The etch step (*N)3SiF + H2O(g) → (*N)2SiF(OH) + *NH (H2O breaking the Si-N back bond) on a-Si3N4 with coverages of 4.3 nm⁻² for F and 4.3 nm⁻² for NH (at the Si that starts bonded to F at 1.58, N at 1.73, N at 1.77 and N at 1.80 Å, whose 1.80 Å bond breaks, 1.16 nm² cell) was studied in r²SCAN+rVV10 (remark: one patch of a glass that a learned potential made; one site of one small amorphous model; the surface is metastable, as it has a lower form), where its Hirshfeld charge of the reacting Si atom (at the transition state) equals 0.55 e, its Hirshfeld charge of the reacting O atom (at the transition state) equals -0.18 e and its Hirshfeld charge of the reacting H atom (at the transition state) equals 0.11 e.